Computed values

MACE-MPA-0 (machine-learned potential) run on Hf1 Nb1 O4 (Pmn21, orthorhombic) finished: formation energy = -3.02 eV/atom
DFT (r2SCAN) run on Rh5 Sc1 (P6/mmm, hexagonal) (remark: doubtful: it includes the strain energy of another functional's geometry) finished: formation energy = -0.20 eV/atom
PET-OMat-S (machine-learned potential) run on Al3 As2 Ga3 N3 P1 (P31m, trigonal) finished: formation energy = -0.31 eV/atom
DFT-LDA run on Nb1 O6 Ru1 Sr2 (I4/m, tetragonal) (remark: doubtful: it includes the strain energy of another functional's geometry) finished: formation energy = -2.79 eV/atom
DFT (PBE) run on chalcopyrite CdSnSb2 (remark: doubtful: it includes the strain energy of another functional's geometry) finished: formation energy = -0.03 eV/atom
DFT (PBE) run on Mg2SiO4 (P63mc) finished: formation energy = -2.38 eV/atom [measured: Mg2SiO4 (olivine, Pnma): formation enthalpy = -2170.4 kJ/mol (298.15 K)]
DFT (PBE) run on Hg1 Mg1 Se2 (P63mc, hexagonal) finished: formation energy = -0.71 eV/atom
DFT (PBE) run on O6 Pb2 Ti1 Zr1 (P4mm, tetragonal) finished: formation energy = -2.38 eV/atom
r2SCAN+D3(BJ) run on CsRbH2 (R-3m) finished: formation energy = -0.29 eV/atom
PET-MAD-S 1.6 (machine-learned potential) run on N4 Nb1 Ta2 Ti1 (R3m, rhombohedral) finished: formation energy = -1.30 eV/atom
DFT (r2SCAN) run on AgHF2 (R-3m) finished: formation energy = -1.40 eV/atom
DFT (r2SCAN) run on As4 Mo2 Ta1 W1 (Pmm2, orthorhombic) finished: formation energy = -0.26 eV/atom